| Compound | Symmetry | Case | Functional | Remark | Calculated band gap [eV] |
|---|---|---|---|---|---|
| GeIrNiTi | I-4m2 | - | PBEsol | - | 0.00 |
| MgNa₂SiTe₄ | I-42m | - | HSE06 | - | 1.50 |
| C₄Eu₃Fe₄La | I4mm | - | HSE06 | doubtful: the cell isn't fully relaxed | 0.00 |
| In2Al2P3As | R3m | +3% biaxial strain in the (0001) plane | DD-r2SCANH | - | 1.78 |